How well do first-principles methods describe Ti6Co16Si7 (Fm-3m)?

Lattice constant a
- calculated, PBE: 11.1 Å
- measured: 11.232 Å (Th6Mn23 type (G phase))
- measured: 11.201 Å (Mg6Cu16Si7 type)